First-principles data

We ran DFT-PBE on a (11-20) slab of rhombohedral Ga2NAs in No. 160 (film thickness 7.3 Å) and found that its VBM depth below vacuum is 4.91 eV.
When a (11-20) slab of 2H-gallium(III) antimonide (film thickness 8.6 Å) is calculated with revPBE, the VBM depth below vacuum is 4.69 eV. In the lab, GaSb (F-43m) shows an ionisation energy of 4.76 eV.
We ran DFT-HSE06 on a (11-20) slab of rhombohedral ordered Ga0.5Al0.5Sb in No. 160 (film thickness 4.4 Å) and found that its VBM depth below vacuum is 5.41 eV.
We ran HSE06@PBE on the (100) surface of InGa2P2As in Imm2 (6.1 Å film) and found that its VBM depth below vacuum is 5.56 eV.
We ran DFT-PBE on a (100) slab of tetragonal Al2GaAs3 in No. 119 (film thickness 6.0 Å) and found that its VBM depth below vacuum is 5.22 eV.
When a 2D slab of monoclinic TlAuI4 in No. 14 (1L nanosheet) is calculated with DFT (LDA), the VBM depth below vacuum is 5.90 eV.
When a (11-20) slab of rhombohedral CdSiN2 in No. 160 (film thickness 4.8 Å) is calculated with DFT-PBE, the VBM depth below vacuum is 5.12 eV.
We ran DFT-PBEsol on a 2D slab of PbSn3O4 (remark: doubtful) and found that its VBM depth below vacuum is 5.47 eV.
We ran HSE06@PBE on a 2D slab of tetragonal PbMgO2 in No. 99 (1L nanosheet) (remark: doubtful) and found that its VBM depth below vacuum is 5.33 eV.
When a (100) slab of tetragonal MgKAs in No. 129 (film thickness 6.9 Å) is calculated with HSE06@PBE, the VBM depth below vacuum is 3.99 eV.
When a (110) slab of tetragonal Sn4PbTe5 in No. 139 (film thickness 6.4 Å) is calculated with DFT-PBE, the VBM depth below vacuum is 4.05 eV.
When a (100) slab of orthorhombic ordered Ga0.8Al0.2P in No. 44 (film thickness 3.9 Å) is calculated with DFT-PBE, the VBM depth below vacuum is 5.69 eV.